At the DFT-r2SCAN level, Li2ZrTeO6 (space group R3) shows an effective hole mass parallel to the ab plane of 4.3 mₑ and a hole mass parallel to the c-axis of 2.7 mₑ.
At the r²SCAN+rVV10 level, Na₂Ba₂BiSb (space group P-6m2) shows an effective hole mass parallel to the ab plane of 0.45 mₑ and a hole mass parallel to the c-axis of 0.11 mₑ.
At the r²SCAN+rVV10 level, Rb2HgI2F2 (space group I4/mmm) shows an effective hole mass parallel to the ab plane of 2.4 mₑ and a hole mass parallel to the c-axis of 9.7 mₑ.
At the r²SCAN+rVV10 level, C₁₀H₄N₂S₆ (space group P-1) shows a mh* at 29° from [10−1] of 2.1 mₑ, a mh* at 11° from [1−11] of 4.5 mₑ and an effective mass of holes at 17° to the b-axis of 6.2 mₑ.
According to r²SCAN+rVV10, TlCuRhCl₆ (space group C2) has a mh* at 3° from [101] of 2.1 mₑ, an effective hole mass parallel to b of 5.2 mₑ and a mh* at 11° from [10−1] of 7.2 mₑ.
At the r²SCAN+rVV10 level, MgTe (space group P42/mnm) shows an effective hole mass parallel to the ab plane of 0.89 mₑ and a hole mass parallel to the c-axis of 1.7 mₑ.
According to r²SCAN+rVV10, Li₂BaTiSe₄ (space group I-42m) has an effective hole mass parallel to the ab plane of 0.82 mₑ and a hole mass parallel to the c-axis of 0.76 mₑ.
According to DFT-r2SCAN, ScCrN₂ (space group R-3m) has an effective hole mass parallel to the ab plane of 1.1 mₑ and a hole mass parallel to the c-axis of 1.2 mₑ.
According to DFT-r2SCAN, Pd2P2O7 (space group C2/c) has a hole mass parallel to the c-axis of 7.8 mₑ, a hole effective mass perpendicular to the bc plane of 16 mₑ and an effective hole mass parallel to b of 27 mₑ.
At the r²SCAN+U level, Mn₂O(PO₄) (space group Pnnm) shows a hole effective mass along a of 1.2 mₑ and a hole mass parallel to the c-axis of 4.9 mₑ.
At the DFT-r2SCAN level, TlNi₂S₃ (space group R-3m) shows an effective hole mass parallel to the ab plane of 1.8 mₑ and a hole mass parallel to the c-axis of 4.4 mₑ.
At the r²SCAN+rVV10 level, C₈H₁₁Cl₂CuN₂ (space group P-1) shows a hole effective mass at 7 degrees from the crystallographic c direction of 17 mₑ and a m* of holes at 15° from the normal to (100) of 34 mₑ.
According to r²SCAN+U+rVV10, NiRh₂F₁₁ (space group Iba2) has a hole effective mass along a of 6.0 mₑ and a hole mass parallel to the c-axis of 20 mₑ.
According to r²SCAN+rVV10, C₆H₂N₃O₇Tl (space group P2₁/c) has a hole effective mass along a of 2.8 mₑ, an effective hole mass parallel to b of 20 mₑ and an out-of-plane hole effective mass (⊥ ab) of 37 mₑ.
At the r²SCAN+rVV10 level, K2CuTaS4 (space group Fddd) shows a hole effective mass along a of 1.1 mₑ, an effective hole mass parallel to b of 4.0 mₑ and a hole mass parallel to the c-axis of 21 mₑ.
At the r²SCAN+U level, Li₂Fe₃(P₂O₇)₂ (space group P2₁/c) shows an effective hole mass parallel to b of 14 mₑ.
At the DFT-r2SCAN level, Na₄Au₂AsP (space group Amm2) shows a hole effective mass along a of 0.17 mₑ, a hole mass parallel to the c-axis of 1.4 mₑ and an effective hole mass parallel to b of 1.6 mₑ.
At the r²SCAN+rVV10 level, MgUCl₆ (space group C2/m) shows a hole effective mass along a of 7.0 mₑ, an out-of-plane hole effective mass (⊥ ab) of 39 mₑ and an effective hole mass parallel to b of 48 mₑ.
At the r²SCAN+U+rVV10 level, K₂TlMnBr₆ (space group P-1) shows an effective mass of holes at 11° to the b-axis of 1.2 mₑ and a m* of holes at 11° from the normal to (100) of 2.5 mₑ.
According to r²SCAN+rVV10, C₁₀H₁₁NO₄S (space group P-1) has a hole band mass in a direction inclined at 26° to [100] of 3.4 mₑ and a mh* at 7° from [11−1] of 10 mₑ.
At the DFT-r2SCAN level, LaGaGe₂O₇ (space group P2₁/c) shows a hole effective mass along a of 1.7 mₑ, an effective hole mass parallel to b of 4.5 mₑ and an out-of-plane hole effective mass (⊥ ab) of 39 mₑ.
According to r²SCAN+U, AuCr₃O₈ (space group C2/m) has a mh* at 9° from [101] of 1.7 mₑ, a mh* at 14° from [10−1] of 3.4 mₑ and an effective hole mass parallel to b of 4.5 mₑ.
According to r²SCAN+rVV10, Cs₃Sb₂Br₉ (cesium antimony bromide) (space group P-3m1) has an effective hole mass parallel to the ab plane of 2.1 mₑ and a hole mass parallel to the c-axis of 0.42 mₑ.
According to r²SCAN+rVV10, KAgThCl₆ (space group P-31c) has an effective hole mass parallel to the ab plane of 33 mₑ.